| Compound | Symmetry | Method | Shear modulus (Hill average) [GPa] | Young's modulus (Hill average) [GPa] | Poisson's ratio (Hill average) | Vickers hardness (empirical estimate) [GPa] | Longitudinal speed of sound in a polycrystal [km/s] | Transverse speed of sound in a polycrystal [km/s] |
|---|---|---|---|---|---|---|---|---|
| orthorhombic Al5P4As | Imm2 | GFN1-xTB (tight binding) | 36.37 | 92.87 | 0.277 | 5.492 | 6.754 | 3.752 |